Simulation summary

With r2SCAN meta-GGA, we obtain for Ca2CoWO6 [Fm-3m] an energy of formation of -2.52 eV/atom.
With TM, we obtain for a nanosheet of Hf4Se5Te3 [Pm] (1 layer) (remark: doubtful: it includes the strain energy of another functional's geometry) an energy of formation of -1.12 eV/atom.
With HSE06 hybrid DFT, we obtain for YSeO3F [P21/c] an energy of formation of -2.47 eV/atom.
With GGA-PBEsol, we obtain for CrAl2 [I41/amd] an energy of formation of -0.02 eV/atom.
Calculations on IrCoCu2Al6 [P3m1] with r2SCAN meta-GGA yield an energy of formation of -0.51 eV/atom.
With HSE06 hybrid DFT, we obtain for Li4BaAs2 [R-3m] an energy of formation of -0.96 eV/atom.
In experiments on AlAsO4 (P3121), the formation enthalpy is -1431.1 kJ/mol (298.15 K). With r2SCAN meta-GGA, we obtain for AlAsO4 [Cmmm] an energy of formation of -2.17 eV/atom.
With r²SCAN-L, we obtain for PbBiSbO6 [P312] an energy of formation of -1.28 eV/atom.
Calculations on Fe8Si [I4/mmm] with vdW-DF-cx (remark: doubtful: it includes the strain energy of another functional's geometry) yield an energy of formation of -0.08 eV/atom.
With HSE06 hybrid DFT, we obtain for La4PtSeS2 [Imma] (remark: doubtful: it includes the strain energy of another functional's geometry) an energy of formation of -2.01 eV/atom.
With vdW-DF2, we obtain for Y2Fe3Al [P63/mmc] (remark: doubtful: it includes the strain energy of another functional's geometry) an energy of formation of -0.24 eV/atom.
Calculations on Ca2Ti3PbO10 [P-1] with r2SCAN meta-GGA yield an energy of formation of -2.94 eV/atom.
Calculations on Mg2Co4AsP3 [Amm2] with GGA-PBEsol yield an energy of formation of -0.59 eV/atom.
Calculations on Sc4Ge3 [I-43d] with SCAN+rVV10 (remark: doubtful: it includes the strain energy of another functional's geometry) yield an energy of formation of -0.93 eV/atom.
With r2SCAN meta-GGA, we obtain for BaAgSi [P213] an energy of formation of -0.36 eV/atom.
With GGA-PBEsol, we obtain for YTiSi2O7 [C2] an energy of formation of -3.06 eV/atom.
With PET-MAD-S 1.6 (machine-learned potential), we obtain for Sn2Ge8SeS5Te4 [Amm2] an energy of formation of -0.12 eV/atom.
With GGA-PBEsol, we obtain for CoNi3Cu3 [R3m] an energy of formation of 0.03 eV/atom.
With r2SCAN meta-GGA, we obtain for SrS3 [Aea2] an energy of formation of -1.23 eV/atom.
Calculations on MnCdAl4O8 [F-43m] with r2SCAN meta-GGA yield an energy of formation of -2.86 eV/atom.
Calculations on Cd4HgO5 [I4/m] with GGA-PBEsol yield an energy of formation of -0.89 eV/atom.
Calculations on AgInHfS3 [Cmcm] with GGA-PBEsol yield an energy of formation of -0.91 eV/atom.
Calculations on YRuRhSn [F-43m] with OFR2 (remark: doubtful: it includes the strain energy of another functional's geometry) yield an energy of formation of -0.59 eV/atom.
With GGA-PBEsol, we obtain for CoMn2S4 [C2/m] (remark: not the ground state) an energy of formation of -0.66 eV/atom.